Calculated properties

Compound & Space group & Functional & Remark & Wavenumber of the lowest-lying optical phonon at the Brillouin zone centre (negative if imaginary) [1/cm] \\
\hline
carbonyl sulfide (COS) & R3m & HSE06+D3 & - & 85.65 \\
ordered In$_{0.5}$Al$_{1.5}$NAs & Cm & MACE-MPA-0 (machine-learned potential) & doubtful: it relaxed to a cell whose proportions differ from the given one's by over 8% & 64.53 \\
MnFeCoPt & I$\bar{4}$m2 & SevenNet-l3i5 (machine-learned potential) & not the ground state; doubtful: it relaxed to a cell whose proportions differ from the given one's by over 8% & 49.14 \\
PtPd$_{5}$As & P4/mmm & DFT-PBEsol & - & 91.36 \\
tetragonal Cd$_{2}$ZnTi & P4/mmm & WC & - & 97.93 \\
C$_{7}$H$_{10}$O$_{5}$ & P2$_{1}$ & PET-MAD-S 1.6+D3(BJ) (machine-learned potential) & - & 42.46 \\
BaAuSeF & P4/nmm & DFT-r2SCAN & - & -70.16 \\
tetragonal UCs$_{2}$S$_{4}$ & I4/mmm & DFT-HSE06 & - & 49.92 \\
Pt3Ni4 & C2/m & PET-OMat-S (machine-learned potential) & - & 95.96 \\
NaRbLa2O4 & P-6m2 & DFT-PBEsol & - & 24.60 \\
PbMoF$_{6}$ & R$\bar{3}$m & SevenNet-0 (machine-learned potential) & - & -81.66 \\
Er$_{2}$CuO$_{4}$ & I4/mmm & SevenNet-l3i5 (machine-learned potential) & - & 82.35 \\
SrAg$_{3}$ & P6$_{3}$/mmc & MACE-MPA-0 (machine-learned potential) & - & 39.84 \\
CoAuPd$_{4}$Sn$_{6}$ & P$\bar{3}$m1 & MACE-MPA-0 (machine-learned potential) & - & 41.95 \\
MnFe2Co4Ni2 & P3m1 & DFT-PBEsol & doubtful & 49.90 \\
InSb3S2Te4 & Pm & SevenNet-0+D3(BJ) (machine-learned potential) & - & 28.76 \\